CuPS3 (P4_2/mnm); an optimally tuned hybrid (PBE-based); tuned share of exact exchange at short range 24.9 %; spread of the Wannier function that it's tuned on 0.79 Å²
Mg3SiTe (R-3m); an optimally tuned hybrid (PBE-based); tuned share of exact exchange at short range 19.8 %; spread of the Wannier function that it's tuned on 4.24 Å²
MgScInSe4 (magnesium scandium indium selenide) (Imma); an optimally tuned hybrid (PBE-based); tuned share of exact exchange at short range 32.6 %; spread of the Wannier function that it's tuned on 5.04 Å²
ScGaTeO6 (P42nm); an optimally tuned hybrid (PBE-based); tuned share of exact exchange at short range 26.1 %; spread of the Wannier function that it's tuned on 0.90 Å²